compound, case, method, remark, energy relative to the polar Pca21 film [meV per formula unit]
tetragonal (P42/nmc) Hf0.5Zr0.5O2 with Ba on 3.12% of the cation sites and compensating vacancies on 1.56% of the O sites, "clamped to the polar phase's (111) plane at +2% biaxial strain, in its own lowest orientation, one quasi-random Zr16Hf15BaO63 cell", HSE06 on r²SCAN+rVV10 geometries, "the same calculation in r2SCAN+rVV10 missed its lab check; the tetragonal cell is distorted, and is tetragonal only on average", 35.2
monoclinic (P21/c) HfO2 with Gd on 6.25% of the cation sites and compensating vacancies on 1.56% of the O sites, "clamped to the polar phase's (001) plane at -2% biaxial strain, in its own lowest orientation, one quasi-random Hf30Gd2O63 cell", HSE06 on r²SCAN+rVV10 geometries, not checked against measurements, -35.4